r2SCAN gives potassium on the sodium site (K_{Na}) (site 1 of 2) in ZnNa2O2 (No. 14) (1 in 16) a unit-cell edge length a of 7.746 Å, a lattice constant b of 5.982 Å, a lattice parameter c of 5.720 Å, an average distance from the dopant site to its 4 nearest neighbors of 2.540 Å and a volumetric strain based on volume per atom of 2.021 %.
r2SCAN gives platinum on the silver site (Pt_{Ag}) in Ag3AsO4 (No. 218) (1 in 12) a density of states within about 0.4 eV of the Fermi energy of 0.057 states/eV per atom.
HSE06 gives the (11-20) Zn2Cd2MgSe5 surface (No. 160) (8.3 Å film) an ionization energy of 6.39 eV.
r2SCAN predicts that FeV4S4 (No. 87) (remark: doubtful: it includes the strain energy of another functional's geometry) has a ΔE_f of -0.92 eV atom⁻¹.
r2SCAN predicts that the (100) FeMnBaAs2 surface (No. 119) (3.9 Å film) (remark: doubtful) has a density of states within about 0.2 eV of the Fermi energy of 0.318 states/eV per atom and a DOS spin polarization near E_F of 41.82 %.
HSE06 predicts that MoVTaC2 (No. 160) has a density of states within about 0.4 eV of the Fermi energy of 0.479 states/eV per atom.
r2SCAN predicts that gold on the copper site (Au_{Cu}) (site 2 of 3) in Cu7Ag (No. 69) (1 in 28) has a unit-cell edge length a of 5.215 Å, a lattice constant b of 7.289 Å, a lattice parameter c of 10.45 Å, an average distance from the dopant site to its 12 nearest neighbors of 2.646 Å and a volumetric strain based on volume per atom of 1.685 %.
rVV10 gives antimony on the sulfur site (Sb_{S}) in MoWSSe3 (No. 25) (1 in 8) a substitutional energy of 2.44 eV.